Compound	Space group	System	Functional	Remark	Result
CdSSe5Zn5	No. 8	+2.4% shear strain between [001] and [010]	HSE06	-	computed minimum vertical band gap 2.370 eV
BiPSr2Zn	No. 11	-	PBEsol	doubtful: the gap is so narrow that the bands may be inverted	directional harmonic mean hole mass ⟨1/m_h*⟩⁻¹ 0.065 m_0
Hf2O6PbSr	No. 44	-1% uniaxial strain along [001]	r2SCAN	-	strain energy per atom 0.997 meV atom⁻¹; uniaxial tensile stress (negative in compression) -2.324 GPa
Co3CrMo2Pt3Ta3	No. 2	-	r2SCAN	doubtful	computed bandgap energy 0.00 eV
LaNPdSi	No. 129	-	HISS	-	cell volume per atom 16.5 A^3/atom
Mg3STe2	No. 9	-1.5% biaxial strain in the (001) plane	r2SCAN	-	strain energy per atom 3.443 meV atom⁻¹; avg. in-plane stress (+ = tension) -1.261 GPa
LaRhTe	No. 216	-	HSEsol+SOC	-	computed minimum vertical band gap 1.375 eV
GaMn5	No. 65	-	PBEsol+DMFT	-	computed bandgap energy 0.00 eV
BS	Fmm2	-	r2SCAN+D3(BJ)	-	computed minimum vertical band gap 3.462 eV
ordered Ca4Sn0.5Ge0.5P	No. 139	at 3 GPa	MS-PBEl	-	computed bandgap energy 0.00 eV
Ni2TaW3	No. 42	-	HISS	without LO-TO splitting	highest-frequency Γ mode without LO–TO splitting 372 1/cm
Cd6SSe3Te2	No. 5	-	PBEsol	-	directional harmonic mean hole mass ⟨1/m_h*⟩⁻¹ 0.135 m_0; polycrystalline shear modulus in the Voigt-Reuss-Hill approximation 15.01 GPa; Hill-averaged Young's modulus 40.87 GPa; maximum phonon frequency at Γ (simulation cell) 252.8 1/cm; ΔH_mix relative to Cd3Se2Te (I-4m2) and Cd3S2Te (I-4m2) 1.023 meV atom⁻¹; VRH Poisson's ratio 0.362
CoMnNiPt	No. 47	-	PBEsol	-	electronic DOS in a window of about ±0.2 eV centered on the Fermi energy 1.137 states/eV per atom; average v_F 2.651 10⁵ m/s; near-E_F spin polarization 33.46 %; polycrystalline shear modulus in the Voigt-Reuss-Hill approximation 124.4 GPa; Hill-averaged Young's modulus 315.9 GPa; largest atomic spin magnetic moment 2.867 μ_B
La4RuCu	Cmmm	-	PBEsol	-	formation enthalpy -0.01 eV per atom
Ga3BP4	R3m	-1% uniaxial strain along [0001]	GFN1-xTB (tight binding)	-	strain energy per atom 0.959 meV atom⁻¹; uniaxial tensile stress (negative in compression) -1.538 GPa
ordered Cs1.5Rb0.5AuP	No. 6	-	r2SCAN+D4+SOC	-	directional harmonic mean hole mass ⟨1/m_h*⟩⁻¹ 1.002 m_0